Crystal; Symmetry; Method; Result
RhGeS3; P21/m, no. 11; r2SCAN+rVV10; "ε″ (interband, 3 eV) 12; ε″ (interband, 5 eV) 8.6"
VNbCP; P63mc, no. 186; r²SCAN; "minimum V–C interatomic distance 2.10 Å; minimum Nb–C interatomic distance 2.21 Å; minimum V–P interatomic distance 2.44 Å"
Ag5Te4; I4/m, no. 87; r²SCAN; N(E_F) 0.46 per eV per atom
Tc4PuAs2; Cmmm, no. 65; r²SCAN; "EFG tensor eigenvalue V_zz for As 14.0 ×10²¹ V/m²; As-site field-gradient asymmetry parameter 0.16; As quadrupolar coupling constant C_Q (absolute value) 106 MHz; highest nuclear quadrupole resonance frequency of arsenic 53.0 MHz"